Computed values

orthorhombic HgZn4Se4Te [No. 44] was studied in PET-OMAD-S (machine-learned potential), where its formation enthalpy equals -0.51 eV per atom. orthorhombic Pd3Au [No. 65] was studied in r²SCAN, where its calculated E_g equals 0.00 eV.